First-principles data

Compound; Space group; Functional; Shear modulus [GPa]; Young's modulus E [GPa]
barium bismuth aluminum selenide Ba₂BiAlSe₅; Pnma; r2SCAN; 17; 42